First-principles data

## F6K2Sn [Fm-3m]
SCAN results
remark: doubtful: it includes the strain energy of another functional's geometry
formation energy per atom: -2.9 eV atom⁻¹

## Cd6MgS7 [R3m]
PET-OMAD-S (machine-learned potential) results
formation energy per atom: -0.7 eV atom⁻¹

## Pt6SnW [P4/mmm]
SCAN+rVV10 results
formation energy per atom: -0.3 eV atom⁻¹

## CuSbF6 [Fm-3m]
GGA-PBEsol results
formation energy per atom: -2.0 eV atom⁻¹

## LaMnSi2Ti [I-4m2]
MS-PBEl results
remark: doubtful: it includes the strain energy of another functional's geometry
formation energy per atom: -0.6 eV atom⁻¹

## ordered InTe0.5Se0.5 [P63mc]
r2SCAN+D3(BJ) results
formation energy per atom: -0.5 eV atom⁻¹

## Co2Fe9Mn [P4/mmm]
PET-OMat-S (machine-learned potential) results
formation energy per atom: 0.1 eV atom⁻¹

## As2BGa4Sb3 [Imm2]
r2SCAN meta-GGA results
formation energy per atom: -0.1 eV atom⁻¹

## B2FeMo [Amm2]
r2SCAN meta-GGA results
formation energy per atom: -0.3 eV atom⁻¹

## In3GaNAs3 [R3m]
SOGGA results
remark: doubtful: it includes the strain energy of another functional's geometry
formation energy per atom: 0.1 eV atom⁻¹

## Pt3AgNi4 [P2/m]
r2SCAN meta-GGA results
remark: doubtful: it includes the strain energy of another functional's geometry
formation energy per atom: 0.0 eV atom⁻¹

## Hf2MnRh [P4/mmm]
RPA@r2SCAN results
formation energy per atom: -0.6 eV atom⁻¹

## NO2SiY [Imma]
r2SCAN meta-GGA results
formation energy per atom: -2.6 eV atom⁻¹

## Br2ClTi [Ama2]
rVV10 results
formation energy per atom: -1.6 eV atom⁻¹

## Sn2WSe4Te2 [P3m1]
DFT-LDA results
remark: doubtful: it includes the strain energy of another functional's geometry
formation energy per atom: -0.1 eV atom⁻¹

## Hf4Mo [C2/m]
mBEEF results
remark: doubtful: it includes the strain energy of another functional's geometry
formation energy per atom: 0.0 eV atom⁻¹